Al₈Ir₂Ti (space group Immm), Pb substituting for Al (PbAl) (next to 7 Al, 3 Ir and 1 Ti), dopant: Pb, 6.25%; rVV10 (remark: doubtful: the average over energy may be far from the value at the Fermi level itself, and can even change the other way); density of states within about 0.4 eV of the Fermi level 0.260 states/eV per atom
Cu2HfAs2 (space group P-3m1), S substituting for As, 1 in 18; hybrid DFT (HSE06); density of states within about 0.4 eV of the Fermi level 0.164 states/eV per atom
Nb₄Ru₅Zn (space group P4/mmm), neutral Nb monovacancy (VNb) (14-fold site), simulation box of 40 atoms; r2SCAN+D3(BJ)-ATM; density of states within about 0.4 eV of the Fermi level 0.753 states/eV per atom
F₃PdTl (space group Pm3̄m), neutral Pd monovacancy (VPd), simulation box of 40 atoms; DFT (r2SCAN); density of states within about 0.4 eV of the Fermi level 0.217 states/eV per atom
NbTi₂Zn (space group P4/mmm); r2SCAN+SOC; density of states within about 0.4 eV of the Fermi level 0.962 states/eV per atom
Cu4Sn3SiP8 (space group C2); hybrid DFT (HSE06); density of states within about 0.4 eV of the Fermi level 0.375 states/eV per atom
AlInPSb (space group P3m1), Bi substituting for Sb (BiSb), dopant: Bi, 5.56%; DFT (PBEsol); density of states within about 0.4 eV of the Fermi level 0.140 states/eV per atom
Sb₂Sr (space group P2₁/m), La substituting for Sr (LaSr), sublattice concentration 1/8; DFT (r2SCAN); density of states within about 0.4 eV of the Fermi level 0.298 states/eV per atom
Nb₃Se₈W (space group Cm); HSE06+D3(BJ); density of states within about 0.4 eV of the Fermi level 0.414 states/eV per atom
MoRh2Al (space group P4/mmm); rSCAN; density of states within about 0.4 eV of the Fermi level 0.426 states/eV per atom
SbTi (space group P2₁3); hybrid DFT (HSE06); density of states within about 0.4 eV of the Fermi level 0.434 states/eV per atom
Ge₄Mo₃Si₄Ta (space group Pm), neutral C interstitial defect (Cᵢ), simulation box of 24 atoms; DFT (LDA); density of states within about 0.4 eV of the Fermi level 0.185 states/eV per atom